crystal	symmetry	case	functional	net magnetic moment μ [μB per atom]
Ni₃TlO₄	No. 87	-	PBE+U	0.00
Ru4Co3Ni	P4/mmm	-	PBEsol	0.65
MnS	No. 36	fixed MnSe cell	r²SCAN0	0.00
Fe3Ni3Si2	Pmmm	+2% biaxial strain in the (100) plane, other dimensions held	PBE	0.83
MoNi₂Sn	No. 225	+1.5% (001) biaxial strain	PBEsol	0.25
Mn₃Sn	No. 194	+0.8% (0001) biaxial strain	PBEsol	1.25
Sr2FeNbO6	P4/mmm	-	r²SCAN	0.47
NbNiCo₂	No. 123	-	LDA	0.07
NiFeGaO₄	No. 74	-	PBE+U	0.43
HfTi₂VO₈	No. 6	+1.6% [100] uniaxial strain	BLYP	0.08
Mn₂AlNbS₆	No. 146	-	revPBE	0.60
MnNi₂Sn₃O₉	No. 15	-	PBE+U	0.00